## scandium oxide Sc<sub>4</sub>O<sub>5</sub> (space group I4/m)
DFT (PBEsol) results
K<sub>0</sub>: 171 GPa

## ordered Mg<sub>0.25</sub>Cd<sub>0.75</sub>Te (space group Pmm2), Ga<sub>Cd</sub> center (site 1 of 2), 1 in 12
r2SCAN meta-GGA results
remark: doubtful: the moment doesn't fit the electron count, so bands are partly filled on this k-mesh
net magnetic moment of the simulation cell (spin only): 0.750 μ_B
highest spin moment of any atom: 0.184 μ_B

## Sc3NiAl5 (space group P-62m), (10-10) surface, 17.3 Å film
HSE06 hybrid DFT results
remark: doubtful: it includes the strain energy of another functional's geometry
γ<sub>surf</sub>: 1.65 J m⁻²

## Mn-Co-Ni compound Mn<sub>2</sub>CoNi (space group C2/m)
MACE-MPA-0 (machine-learned potential) results
K<sub>0</sub>: 64 GPa

## rock-salt NpSb(001) slab, 12.2 Å film
DFT (PBEsol) results
density of states within about 0.2 eV of the Fermi energy: 3.921 states/eV per atom
spin polarisation near the Fermi level: 96.43 %
highest spin moment of any atom: 3.646 μ_B

## Ta-Nb-Sn compound TaNbSn (space group I4mm), (100) surface, 8.8 Å film
r2SCAN meta-GGA results
γ<sub>surf</sub>: 2.20 J m⁻²

## Zn<sub>2</sub>Ir<sub>2</sub>YLaCa<sub>2</sub> (space group C2)
r2SCAN meta-GGA results
average distance between La and its 7 nearest neighbours: 3.088 Å
average distance between Y and its 7 nearest neighbours: 3.033 Å

## cesium potassium palladium fluoride CsK<sub>2</sub>PdF<sub>5</sub> (space group P4/mbm)
r2SCANh results
calculated largest spacing between adjacent energy levels near the Fermi level: 4.029 eV
calculated energy gap between occupied and unoccupied states: 4.029 eV

## Ti-Ir-Rh compound Ti<sub>2</sub>IrRh (space group Cmcm), (001) surface, 8.5 Å film
r2SCAN meta-GGA results
WF: 4.47 eV

## La2AgSi (space group P21/m), neutral Ag vacancy, 32-atom cell
DFT (PBEsol) results
density of states within about 0.4 eV of the Fermi energy: 1.019 states/eV per atom

## ordered Sc<sub>0.25</sub>In<sub>0.375</sub>Ga<sub>0.375</sub>N (space group Cm), V<sub>In</sub><sup>×</sup> center (site 2 of 3), 32-atom cell
AM05 results
net magnetic moment of the simulation cell (spin only): 3 μ_B
highest spin moment of any atom: 0.798 μ_B

## ordered Ba<sub>0.5</sub>Sr<sub>0.5</sub>, (10-10)-oriented slab, about 11 Å thick, with Cs for the outermost Ba
DFT (PBEsol) results
density of states within about 0.2 eV of the Fermi energy: 1.680 states/eV per atom

## HfPd (space group Cmcm), Zn substituting for Pd, 1 in 12
DFT-LDA results
density of states within about 0.4 eV of the Fermi energy: 0.800 states/eV per atom

## Ti-Sn compound Ti<sub>2</sub>Sn (space group Cmcm), Sb<sub>Sn</sub> center, 1 in 12
MS-PBEl results
density of states within about 0.4 eV of the Fermi energy: 1.053 states/eV per atom

## Tl<sub>5</sub>F<sub>3</sub>Br<sub>2</sub> (space group C2/m)
PET-MAD-S 1.6 (machine-learned potential) results
Hill shear modulus: 4.21 GPa
Young's modulus (Voigt–Reuss–Hill average): 11.11 GPa
Voigt-Reuss-Hill Poisson ratio ν<sub>VRH</sub>: 0.318
longitudinal wave velocity of the polycrystalline aggregate: 1.488 km s⁻¹
transverse acoustic velocity v<sub>T</sub> in polycrystalline form: 0.768 km s⁻¹
Θ<sub>D</sub> (elastic): 83.52 K

## SbSeCl (space group P6<sub>3</sub>mc), ultrathin sheet, 3 layers
HSE06+D3 results
calculated direct gap E<sub>g</sub>,dir: 0.642 eV

## Ge2SSe3 (space group Cm), As substituting for Se (site 3 of 3), 5.56% As
r2SCAN+D3(BJ) results
a-axis lattice constant: 10.97 Å
lattice parameter b: 6.064 Å
length of lattice vector c: 6.094 Å
avg. dopant–NN distance (2 neighbors): 2.431 Å
change in cell volume per atom: -0.456 %

## Ti5SbP2 (space group I4/mcm)
WC results
density of states within about 0.4 eV of the Fermi energy: 0.683 states/eV per atom

## Hf<sub>3</sub>S<sub>3</sub>Se<sub>2</sub>Te (space group P3m1), V<sub>Hf</sub><sup>×</sup> center (next to 3 S), 36-atom cell
DFT-LDA results
density of states within about 0.4 eV of the Fermi energy: 0.158 states/eV per atom

## Sc-Ag-Zn compound ScAgZn<sub>2</sub> (space group F-43m), (110) surface, 9.0 Å film
HSE06 hybrid DFT results
WF: 4.09 eV

## LiCsTeBr<sub>2</sub>Cl<sub>4</sub> (space group C2)
DFT (PBEsol) results
average distance between Cl and its 2 nearest neighbours: 2.533 Å
average distance between Br and its 2 nearest neighbours: 2.746 Å

## Pb<sub>5</sub>Mg<sub>3</sub>S<sub>7</sub>Se (space group Cm)
PBEsol+D3 results
calculated energy gap between occupied and unoccupied states: 0.071 eV

## Hf-Cr-Pt compound HfCrPt<sub>6</sub> (space group P4/mmm), Y<sub>Hf</sub> center, 1 in 4
HSE12s results
density of states within about 0.4 eV of the Fermi energy: 0.416 states/eV per atom
spin polarisation near the Fermi level: -17.70 %
net magnetic moment of the simulation cell (spin only): 19.93 μ_B
highest spin moment of any atom: 3.572 μ_B

## Mg<sub>3</sub>S<sub>2</sub>Se (space group Cc)
HISS results
calculated bandgap energy: 4.58 eV

## ordered La<sub>3</sub>AsSe<sub>0.5</sub>S<sub>1.5</sub> (space group C2/m), S<sub>As</sub><sup>×</sup> center, 36-atom cell, from the pure elements
MS-PBEl results
remark: doubtful: it includes the strain energy of another functional's geometry
formation enthalpy: -0.88 eV

## HfTa2WSi2 (space group Fmm2)
HSE12s results
density of states within about 0.4 eV of the Fermi energy: 0.461 states/eV per atom

## Hf<sub>2</sub>GeN (space group P6<sub>3</sub>/mmc), O<sub>N</sub> center, 1 in 8
vdW-DF3-opt2 results
density of states within about 0.4 eV of the Fermi energy: 0.421 states/eV per atom

## HfZr5AlAs2 (space group Amm2)
HSE06 hybrid DFT results
calculated bandgap energy: 0.00 eV

## Bi3GaS3TeSe2 (space group Pm)
r2SCAN+rVV10 results
average distance between Te and its 3 nearest neighbours: 3.034 Å
average distance between Se and its 3 nearest neighbours: 2.757 Å

## Y-Ag compound Y<sub>4</sub>Ag (space group I4/mmm), (101) surface, 10.4 Å film
SOGGA results
density of states within about 0.2 eV of the Fermi energy: 1.562 states/eV per atom

## Cs<sub>2</sub>PoAt<sub>6</sub>(111) slab (space group Fm-3m), 13.8 Å film
HSE06 hybrid DFT results
E<sub>vac</sub> − E<sub>VBM</sub>: 5.97 eV

## tungsten molybdenum nitride WMo<sub>5</sub>N<sub>6</sub> (space group R32), V<sub>Mo</sub><sup>×</sup> center (site 3 of 3), 48-atom cell
r2SCAN meta-GGA results
mean radial displacement of the defect's first coordination shell (positive outward): 0.046 Å
maximum atomic displacement in the host lattice: 0.119 Å